Calculated properties

## carbon (Fd-3m), Sn_C at the (111) CTB, charge state 0
PBEsol on r²SCAN geometries results
remark: not checked against measurements
segregation energy (on the site nearest the fault plane, negative if bound): -0.470 eV

## AlN (P63mc), interstitial Li at the I1 stacking fault on (0001), charge +1
HSE06 on r²SCAN geometries results
remark: not checked against measurements
segregation energy (on the lowest site in the fault, negative if bound, from the side of the polar fault on which the guest's energy is lower): -0.242 eV

## elemental tantalum (Im-3m), Be_Ta at the (112) CTB, after in-plane rigid-body translation from the ideal configuration
PBEsol on r²SCAN geometries results
remark: not checked against measurements; the reference site may not be converged
segregation energy (on the site nearest the fault plane, negative if bound): -0.108 eV
segregation energy (on the lowest site near the fault, negative if bound): -0.185 eV

## TiN (Fm-3m), W on Ti's site at the top of the slip by 1/2[1-10] on (110)
RPBE on r²SCAN geometries results
remark: not checked against measurements
segregation energy (on the site nearest the fault plane, negative if bound): -0.406 eV

## columbium (Im-3m), Cd_Nb at the (112) CTB, after in-plane rigid-body translation from the ideal configuration
PBEsol on r²SCAN geometries results
remark: not checked against measurements; the reference site may not be converged
segregation energy (on the site nearest the fault plane, negative if bound): -0.067 eV

## cadmium(II) telluride (F-43m), helium interstitial at an intrinsic-type stacking fault with (111) fault plane, charge state 0
DFT (r2SCAN) results
remark: not checked against measurements
segregation energy (on the lowest site in the fault, negative if bound): -0.075 eV

## substitutional O at the Ni site 1.4 Å below the Al-terminated NiAl(100) surface, optimized geometry has O off its nominal site
r²SCAN+rVV10 on rescaled rev-vdW-DF2 geometries results
remark: the same calculation in rev-vdW-DF2 missed its lab check on pure metals
segregation energy (from the like site 4.3 Å deep, negative if this site is favored): -2.37 eV

## elemental ruthenium (P6_3/mmc), Rh substituting for Ru at the I1 intrinsic stacking fault on (0001)
PBEsol on r²SCAN geometries results
remark: not checked against measurements; the reference site may not be converged
segregation energy (on the site nearest the fault plane, negative if bound): -0.107 eV

## W (Im-3m), P on W's site at the coherent twin boundary on (112)
PBEsol on r²SCAN geometries results
remark: not checked against measurements
segregation energy (on the site nearest the fault plane, negative if bound): -0.108 eV
segregation energy (on the lowest site near the fault, negative if bound): -0.572 eV

## germanium (Fd-3m), argon interstitial at an intrinsic-type stacking fault with (111) fault plane, charge state 0
PBEsol on rescaled r²SCAN geometries (VASP) results
remark: not checked against measurements
segregation energy (on the lowest site in the fault, negative if bound): -1.275 eV

## gold (Fm-3m), Au-site Pt at the (111) ISF
PBEsol on rescaled r²SCAN geometries (VASP) results
remark: not checked against measurements
segregation energy (on the site nearest the fault plane, negative if bound): 0.062 eV
segregation energy (on the lowest site near the fault, negative if bound): 0.007 eV

## zinc monoxide (P6_3mc), Ag substituting for Zn at a prismatic stacking fault (PSF) on (11-20), shift vector 1/2[1-101], supercell charge -1
HSE06 on r²SCAN geometries results
remark: not checked against measurements
segregation energy (on the site nearest the fault plane, negative if bound): -0.330 eV